First-principles data

| Compound | System | Method | Remark | Result |
|---|---|---|---|---|
| bare Ru(0001) | reaction Ru(chd)(CO)3 → Ru(chd)(CO)2* + CO* (Ru(chd)(CO)3 = tricarbonyl(1,3-cyclohexadiene)ruthenium) at a full inhibitor layer of pyridine (bound by pyridine → pyridine*; 2.5 per nm²), less one molecule per cell,, 1.57 nm² cell, gas at 10 Pa | transition-state theory on optB88-vdW//r2SCAN+rVV10 | not checked against measurements; from a constrained structure, not a true saddle; other bonds change too; with estimated vibrations | log10 of the net rate per site in s⁻¹ at 150 °C, ignoring competing reactions 4.2; log10 of the net rate per site in s⁻¹ at 250 °C, ignoring competing reactions 4.1; log10 of the net rate per site in s⁻¹ at 350 °C, ignoring competing reactions 4.1 |
| clean TiN(100) surface | reaction [C6H6N]* + Mo(NMe2)4 → NMe2* + [C6H6N]Mo(NMe2)3 (Mo(NMe2)4 = tetrakis(dimethylamido)molybdenum) at a full inhibitor layer of aniline (bound by aniline → C6H6N* + ½ H2; 4.5 per nm²), 1.78 nm² periodic slab, gas held at 10 Pa | transition-state theory on rev-vdW-DF2//r2SCAN+rVV10 | not checked against measurements; from a constrained structure, not a true saddle; its electronic state is in doubt; the final products' energy is unknown; with estimated vibrations | log10 of the net rate per site in s⁻¹ at 150 °C, ignoring competing reactions -54.7; log10 of the net rate per site in s⁻¹ at 250 °C, ignoring competing reactions -45.5; log10 of the net rate per site in s⁻¹ at 350 °C, ignoring competing reactions -39.3 |
| amorphous Si3N4 surface with 4.3 NH2 nm⁻² and 4.3 NH nm⁻² | reaction [C4H11O3Si]* + Ru(tmm)(CO)3 → [C4H11O3Si]Ru(tmm)(CO)2* + CO (Ru(tmm)(CO)3 = tricarbonyl(trimethylenemethane)ruthenium) at a full inhibitor layer of butyltrihydroxysilane (bound by Si(nBu)(OH)3 + NH2* → SiC4H11O3* + NH3; 3.4 per nm²), less one molecule per cell,, 1.16 nm² periodic slab, gas held at 10 Pa | transition-state theory on r2SCAN+rVV10 | not checked against measurements; its edge-sharing tetrahedra may be unusually reactive; one patch of a glass that a learned potential made; the reference layer relaxed to a lower form; the slab has a lower form; with estimated vibrations | log10 of the net rate per site in s⁻¹ at 150 °C, ignoring competing reactions -14.6; log10 of the net rate per site in s⁻¹ at 250 °C, ignoring competing reactions -11.9; log10 of the net rate per site in s⁻¹ at 350 °C, ignoring competing reactions -10.0 |
| hydroxylated rutile SnO2(110), with 4.7 terminal OH and 4.7 bridging OH per nm² | reaction OH* + BuSH → SBu* + H2O (BuSH = butanethiol), 1.29 nm² periodic slab, gas held at 10 Pa | transition-state theory on r2SCAN+rVV10 | this method missed its lab check on sticking probabilities; sensitive to the slab's thickness | log10 of the net rate per site in s⁻¹ at 150 °C, ignoring competing reactions -9.4; log10 of the net rate per site in s⁻¹ at 250 °C, ignoring competing reactions -7.9; log10 of the net rate per site in s⁻¹ at 350 °C, ignoring competing reactions -6.9; log10 of the net rate per site in s⁻¹ at 450 °C, ignoring competing reactions -6.1 |
| amorphous Al2O3 surface bearing 7.2 OH groups per nm² | reaction O-H* + GaCl3 → O-GaCl2* + HCl at a full inhibitor layer of (dimethylamino)trimethylsilane (bound by SiMe3(NMe2) + H* → SiC3H9* + C2H7N; 2.7 per nm²), 1.11 nm² periodic slab, gas held at 10 Pa | transition-state theory on r2SCAN+rVV10 | not checked against measurements; one patch of a glass that a learned potential made; the slab has a lower form; with estimated vibrations | log10 of the net rate per site in s⁻¹ at 150 °C, ignoring competing reactions -1.1; log10 of the net rate per site in s⁻¹ at 250 °C, ignoring competing reactions 0.8; log10 of the net rate per site in s⁻¹ at 350 °C, ignoring competing reactions 0.6 |
| clean W(110) surface | reaction APTES → Si(OEt)2(C3H8N)* + OEt* (APTES = (3-aminopropyl)triethoxysilane), 1.13 nm² periodic slab, gas held at 10 Pa | transition-state theory on optB88-vdW//r2SCAN+rVV10 | r2SCAN+rVV10 missed its lab check on sticking probabilities | log10 of the net rate per site in s⁻¹ at 150 °C, ignoring competing reactions 4.2; log10 of the net rate per site in s⁻¹ at 250 °C, ignoring competing reactions 4.2; log10 of the net rate per site in s⁻¹ at 350 °C, ignoring competing reactions 4.2; log10 of the net rate per site in s⁻¹ at 450 °C, ignoring competing reactions 4.1 |
| amorphous SiO2 surface bearing 4.1 OH groups per nm² | reaction O-H* + MoCl5 → O-MoCl4* + HCl at a full inhibitor layer of butyl(dimethylamino)dimethylsilane (bound by SiMe2(nBu)(NMe2) + H* → SiC6H15* + C2H7N; 2.1 per nm²), 1.45 nm² periodic slab, gas held at 10 Pa | transition-state theory on rev-vdW-DF2//r2SCAN+rVV10 | not checked against measurements; from a constrained structure, not a true saddle; one patch of a glass that a learned potential made; the slab has a lower form; with estimated vibrations | log10 of the net rate per site in s⁻¹ at 250 °C, ignoring competing reactions -7.0; log10 of the net rate per site in s⁻¹ at 400 °C, ignoring competing reactions -5.6; log10 of the net rate per site in s⁻¹ at 550 °C, ignoring competing reactions -4.6 |
| amorphous InGaZnO4 with 6.9 OH per nm² | reaction HfCl4 → HfCl4* (between the inhibitors) at a full inhibitor layer of (dimethylamino)trimethylsilane (bound by SiMe3(NMe2) + H* → SiC3H9* + C2H7N; 3.4 per nm²), less one molecule per cell,, 1.16 nm² cell, gas at 10 Pa | transition-state theory on r2SCAN+rVV10 | not checked against measurements; from a constrained structure, not a true saddle; one patch of a glass that a learned potential made; the slab has a lower form; the top may be a constrained point on the way into the layer; with estimated vibrations | log10 of the net rate per site in s⁻¹ at 150 °C, ignoring competing reactions 1.0; log10 of the net rate per site in s⁻¹ at 250 °C, ignoring competing reactions 0.6; log10 of the net rate per site in s⁻¹ at 350 °C, ignoring competing reactions 0.5 |
| bare Cu(111) | reaction [C5H4N]* + Ru(dmbd)(CO)3 → [C5H4N]Ru(dmbd)(CO)2* + CO (Ru(dmbd)(CO)3 = tricarbonyl(2,3-dimethylbutadiene)ruthenium) at a full inhibitor layer of pyridine (bound by pyridine → C5H4N* + ½ H2; 4.7 per nm²), less one molecule per cell,, 1.48 nm² cell, gas at 10 Pa | transition-state theory on r2SCAN+rVV10 | not checked against measurements; from a constrained structure, not a true saddle; the final products' energy is unknown; with estimated vibrations | log10 of the net rate per site in s⁻¹ at 150 °C, ignoring competing reactions -41.2; log10 of the net rate per site in s⁻¹ at 250 °C, ignoring competing reactions -34.0; log10 of the net rate per site in s⁻¹ at 350 °C, ignoring competing reactions -29.1 |
| clean Mo(110) surface | reaction Mo(C6H6)2 → C12H11Mo* + H* (by C-H scission) at a full inhibitor layer of butanethiol (bound by BuSH → C4H9S* + ½ H2; 5.9 per nm²), 1.54 nm² periodic slab, gas held at 10 Pa | transition-state theory on rev-vdW-DF2//r2SCAN+rVV10 | not checked against measurements; a structure isn't fully relaxed; from a constrained structure, not a true saddle; the final products' energy is unknown; the inhibitors move aside, over an unknown barrier; with estimated vibrations | log10 of the net rate per site in s⁻¹ at 150 °C, ignoring competing reactions -77.8; log10 of the net rate per site in s⁻¹ at 250 °C, ignoring competing reactions -63.1; log10 of the net rate per site in s⁻¹ at 350 °C, ignoring competing reactions -53.1 |
| (110) face of silicon in which every outermost atom carries one hydrogen atom | reaction Si-H* + PH2(tBu) → Si-PH(tBu)* + H2 (PH2(tBu) = (tert-butyl)phosphine), 1.25 nm² periodic slab, gas held at 10 Pa | transition-state theory on ωB97M-V//r2SCAN+rVV10 | r2SCAN+rVV10 missed its lab check on sticking probabilities; with estimated vibrations | log10 of the net rate per site in s⁻¹ at 150 °C, ignoring competing reactions -23.3; log10 of the net rate per site in s⁻¹ at 250 °C, ignoring competing reactions -18.8; log10 of the net rate per site in s⁻¹ at 350 °C, ignoring competing reactions -15.7; log10 of the net rate per site in s⁻¹ at 450 °C, ignoring competing reactions -13.5 |
| amorphous HfO2 with 6.7 OH per nm² | reaction O-H* + Hf(OtBu)4 → O-Hf(OtBu)3* + tBuOH (Hf(OtBu)4 = tetrakis(tert-butoxo)hafnium) at a full inhibitor layer of acetic acid (bound by AcOH + OH* → C2H3O2* + H2O; 6.7 per nm²), less one molecule per cell,, 1.19 nm² cell, gas at 10 Pa | transition-state theory on ωB97M-V//r2SCAN+rVV10 | not checked against measurements; a higher saddle may lie on the way; a surface atom is drawn up, over an unknown barrier; an unconfirmed saddle; crowded by its periodic images; one patch of a glass that a learned potential made; with estimated vibrations | log10 of the net rate per site in s⁻¹ at 150 °C, ignoring competing reactions -3.7; log10 of the net rate per site in s⁻¹ at 250 °C, ignoring competing reactions -4.0; log10 of the net rate per site in s⁻¹ at 350 °C, ignoring competing reactions -4.2 |
| amorphous TiO2 surface bearing 4.1 OH groups per nm² | reaction [C6H6N]* + TiCl4 → Cl* + [C6H6N]TiCl3 at a full inhibitor layer of aniline (bound by aniline + OH* → C6H6N* + H2O; 2.7 per nm²), 1.46 nm² periodic slab, gas held at 10 Pa | transition-state theory on optB88-vdW//r2SCAN+rVV10 | not checked against measurements; a lower path may exist; from a constrained structure, not a true saddle; in the adsorbed product the ligand only bridges to the surface; one patch of a glass that a learned potential made; the products lie above the transition state; the top may be a constrained point on the way into the layer; with estimated vibrations | log10 of the net rate per site in s⁻¹ at 150 °C, ignoring competing reactions -7.0; log10 of the net rate per site in s⁻¹ at 250 °C, ignoring competing reactions -2.2; log10 of the net rate per site in s⁻¹ at 350 °C, ignoring competing reactions 0.9 |
| bare C54-phase TiSi2(001) | reaction Ru(tmm)(CO)3 → Ru(CO)3* + tmm* (Ru(tmm)(CO)3 = tricarbonyl(trimethylenemethane)ruthenium), 1.57 nm² periodic slab, gas held at 10 Pa | transition-state theory on r2SCAN+rVV10 | this method missed its lab check on sticking probabilities; from a constrained structure, not a true saddle; the slab has a lower form; with estimated vibrations | log10 of the net rate per site in s⁻¹ at 150 °C, ignoring competing reactions 4.2; log10 of the net rate per site in s⁻¹ at 250 °C, ignoring competing reactions 4.2; log10 of the net rate per site in s⁻¹ at 350 °C, ignoring competing reactions 4.1; log10 of the net rate per site in s⁻¹ at 450 °C, ignoring competing reactions 4.1 |
| hydroxylated monoclinic ZrO2(-111), with 4.5 bridging OH per nm² | reaction O-H* + Hf(MeCp)2Me2 → O-Hf(MeCp)2Me* + CH4 (Hf(MeCp)2Me2 = dimethylbis(methylcyclopentadienyl)hafnium), 1.33 nm² cell, gas at 10 Pa | transition-state theory on ωB97M-V//r2SCAN+rVV10 | r2SCAN+rVV10 missed its lab check on sticking probabilities; a lower path may exist | log10 of the net rate per site in s⁻¹ at 150 °C, ignoring competing reactions 3.7; log10 of the net rate per site in s⁻¹ at 250 °C, ignoring competing reactions 2.8; log10 of the net rate per site in s⁻¹ at 350 °C, ignoring competing reactions 2.0; log10 of the net rate per site in s⁻¹ at 450 °C, ignoring competing reactions 1.4 |
| Cu2O(100) with a bridging OH density of 5.6 nm⁻², as a model of the native oxide on Cu | reaction O-H* + Ru(cymene)(chd) → O-Ru(chd)(cymene·H)* (Ru(cymene)(chd) = (1,3-cyclohexadiene)(p-cymene)ruthenium), 1.43 nm² periodic slab, gas held at 10 Pa | transition-state theory on r2SCAN+rVV10 | this method missed its lab check on sticking probabilities; a lower path may exist; crowded by its periodic images; the product can fall back, so it assumes a further step that takes 1 s; with estimated vibrations | log10 of the net rate per site in s⁻¹ at 150 °C, ignoring competing reactions -17.0; log10 of the net rate per site in s⁻¹ at 250 °C, ignoring competing reactions -16.5; log10 of the net rate per site in s⁻¹ at 350 °C, ignoring competing reactions -16.5; log10 of the net rate per site in s⁻¹ at 450 °C, ignoring competing reactions -16.5 |